* isolated neutral Ne–Fe atom pair, lowest state found, head-on (180° c.m. scattering), c.m. energies: scalar-relativistic CCSD(T) (remark: not checked against measurements) minimum approach distance at an energy of 1000 eV 0.4041 Å, minimum approach distance at an energy of 3000 eV 0.2576 Å
* TiO2 (rutile), (110) film strained 25% of the way to the lattice of MoO2, space group Imma, the ideal rutile cell's axes a ≤ b, single domain at 0 K and fixed strain: LDA (remark: the same calculation in r2SCAN+rVV10 missed its lab check; undoped rutile TiO2 comes out much too soft) ⟨ε_s⟩ 195, static out-of-plane permittivity 124, total (electronic + ionic) dielectric constant along a 160, static ε_r along b 160, zero-frequency relative permittivity for E ∥ c 265
* bond scission step SiH3OCH(CH2N(CH3)2)(CH3)* → SiH2OCH(CH2N(CH3)2)(CH3)* + H* on the Si termination of NiSi2(111): RPBE//rev-vdW-DF2 (remark: not checked against measurements) reaction energy relative to isolated adsorbed species, without coadsorbate interactions -0.73 eV
* the reaction Mo(N(CH3)2)4* → Mo(CH3NCH2)(N(CH3)2)3* + H* on Mo(110) precovered with 9.1 NH per nm², 1.75 nm² cell: harmonic transition-state theory on rev-vdW-DF2 (remark: this method missed its lab check on clean surfaces' barriers; the layer rearranges into a higher form than its reference, and a lower one may exist; may be too fast, as any rise to the separated fragments isn't counted) decadic logarithm of the forward rate coefficient in s⁻¹ at 200 °C 9.1, decadic logarithm of the forward rate coefficient in s⁻¹ at 300 °C 9.7, decadic logarithm of the forward rate coefficient in s⁻¹ at 400 °C 10.2, log10(reaction probability per collision from the gas) at 300 °C, site blocking by the layer ignored -3.1
* gaseous Al(CH3CH(CH3)O)(CH3)2: PBE0-D3(BJ) d(Al-C), central atom to ligand 1.944 Å, d(Al-O), central atom to ligand 1.696 Å, IAO partial charge of the central Al atom 1.26 e, Bader charge on the central Al 2.36 e
* F on O's site in amorphous In-Zn oxide (In:Zn = 1:1), at an O site originally bonded to Zn at 1.93 Å, In at 2.11 Å, In at 2.13 Å, In at 2.62 Å, Fermi level at the conduction band minimum, against ½F2 and ½O2: HSE06 (relaxed in HSE06) (remark: a learned potential made the glass; not checked against measurements; one site in one model) E_f (q = +1) -1.11 eV, E_f (q = -1) 1.70 eV
* gaseous HfCl(NMe2)3⁻, doublet, anion of: chlorotris(dimethylamido)hafnium: ωB97X-D3(BJ) (remark: the ion is at best metastable) θ_max(N–Hf–N) 133 deg
* Al self-adatom on fcc Al(111), larger periodic cell containing 150 sites, ideal bulk-truncated surface: RPBE (remark: the same calculation in r2SCAN missed its lab check) hopping barrier 0.04 eV
* Ba-substituted perovskite SrTiO3 (3 Ba on Sr sites per 4 formula units), lowest arrangement found, (001) film at +3% biaxial strain, space group Pmm2: PBEsol (remark: not checked against measurements; for one orientation of the dopants) wavenumber of the lowest-lying optic mode at the Brillouin-zone centre (20-atom cell, no LO–TO splitting) 66 1/cm, frequency of the highest zone-center optical mode (20 atoms per cell, no LO/TO splitting) 778 1/cm
* Ru_5 on O-terminated TiN(111), O filling every site of the next N layer, best structure from the search, no reaction with the substrate: r2SCAN+rVV10 (remark: this method missed its lab check; rests on an intact structure that is metastable against reacting with the surface; an idealized termination) E_3 + E_2 − E_N (adsorbed clusters, N the total number of atoms) 3.87 eV
* elementary step BHCl* + * → BH* + Cl* on W(110): harmonic transition-state theory on rev-vdW-DF2 (remark: this method missed its lab check on barriers) decadic logarithm of the forward rate coefficient in s⁻¹ at 200 °C 8.2, decadic logarithm of the forward rate coefficient in s⁻¹ at 300 °C 8.9, decadic logarithm of the forward rate coefficient in s⁻¹ at 400 °C 9.4, log10 of the backward rate constant in site⁻¹ s⁻¹ at 300 °C and unit coverages 2.3
* an adlayer of PF3 on Al/Co-terminated CoAl(110), 0.91 nm² cell: RPBE//rev-vdW-DF2 (remark: not checked against measurements; a forced packing, past saturation) mean adsorption energy per adsorbate at 6.6 per nm² (negative values mean binding) -0.11 eV
* reaction Si3H8* + Cl* → SiH3SiH2SiH2* + HCl* on Mo/Si-terminated tetragonal MoSi2(110): r2SCAN+rVV10//rev-vdW-DF2 (remark: the same calculation in rev-vdW-DF2 missed its lab check; an adsorbate has partly split) activation barrier with respect to the separately adsorbed reactants 1.21 eV
* the gas-phase dissociative ionization e⁻ + GeFBr3 → GeBr3⁺ + F + 2 e⁻: ωB97M-V//ωB97X-D3(BJ) (remark: not checked against measurements) 0 K thermochemical limit for the reaction 13.05 eV
* the gas-phase dissociative electron attachment e⁻ + ZnEtCl → ZnEt⁻ + Cl: B2GP-PLYP-D3(BJ)//ωB97X-D3(BJ) (remark: not checked against measurements) 0 K thermochemical limit for the reaction 3.85 eV
* CH3CHCHC(CH3)O adsorbed on the Si-terminated CoSi2(111) surface: r2SCAN+rVV10//rev-vdW-DF2 (remark: the same calculation in rev-vdW-DF2 missed its lab check on binding energies) adsorption Gibbs free energy ΔG_ads(T, p) at T = 200 °C and p = 10 Pa, harmonic approximation -0.56 eV, adsorption Gibbs free energy ΔG_ads(T, p) at T = 300 °C and p = 10 Pa, harmonic approximation -0.25 eV, adsorption Gibbs free energy ΔG_ads(T, p) at T = 400 °C and p = 10 Pa, harmonic approximation 0.06 eV
* gas-phase reaction e + Ru(CO)2(NH3) → CO⁺ + Ru(CO)(NH3) + 2e: r2SCAN-D4//ωB97X-D3(BJ) (remark: not checked against measurements) 0 K thermochemical limit for the reaction 16.11 eV
* single Ru atom adsorbed on the bare Ta-terminated θ-TaN(0001) surface: rev-vdW-DF2 (remark: the same calculation in r2SCAN+rVV10 missed its lab check on barriers) activation energy for adatom hopping along the easiest direction 0.423 eV
* H:GaP(001)-2×2, reaction H(g) + H* → H2(g) (abstraction by a radical) at a surface P atom, one hydrogen atom per dimer, 1.18 nm² surface cell: rev-vdW-DF2//r2SCAN+rVV10 (remark: not checked against measurements) energy of reaction between isolated reactants and isolated products -1.41 eV
* 4H-SiC (space group No. 186), N_{i} defect, under the most favourable growth conditions for the dopant, Δμ_N = -1.79 eV relative to the elemental phase: r2SCAN with HSE06 band edges (remark: a lower state may be missing; an unsure finite-size correction; not checked against measurements) formation energy at the VBM for charge state +3 4.86 eV
* H2S adsorbed on β-Si3N4(0001) with 6.0 NH2 and 6.0 NH per nm², coverage 0.67 per nm², intact: RPA@PBEsol//r2SCAN+rVV10 (remark: not checked against measurements) adsorption energy E_ads (negative = exothermic) -0.18 eV
* gas-phase abstraction reaction of H atoms with WO2Cl2 to give WO2Cl and HCl: ωB97X-D3(BJ) length of the first reactant's tungsten–chlorine bond undergoing reaction 2.25 Å, Mayer bond order of the first reactant's reacting tungsten–chlorine bond 1.09, W Hirshfeld charge (first reactant) 0.78 e
* hydrogenated a-SiCN containing 21 atom % H (Si46N32C26H28 supercell), one NH3 molecule, bottleneck of one cell, ring = 11 Si + 5 C + 6 N, d(bottleneck center–nearest atom) = 1.79 Å in the unperturbed host, guest–host d_min = 1.85 Å for H···N: r2SCAN on r2SCAN+rVV10 geometries (remark: not checked against measurements; the glass is a bond-switching model; for the intact gas, which may also react with the glass) activation energy for permeation, from the gas phase to the top of the easiest path through the glass 0.67 eV
* monoclinic (P21/c) HfO2 with La on 12.5% of the cation sites and compensating vacancies on 3.12% of the O sites, with the dopants clustered on neighbouring sites, unstrained Hf28La4O62 supercell: HSE06 (remark: not checked against measurements; the monoclinic phase is strongly distorted) calculated band gap (counting any defect levels) 5.46 eV